DFT results

At the r2SCAN on HSE06 geometries level, Au on Si's site next to interstitial Fe in diamond cubic Si [Fd-3m] (charge +1, spin 1, about Cs symmetry) (remark: may be spin-contaminated) shows a spin population summed over all Au atoms of -0.14 electrons, a spin population summed over all Fe atoms of 2.52 electrons and a spin population summed over all Si atoms of -0.38 electrons.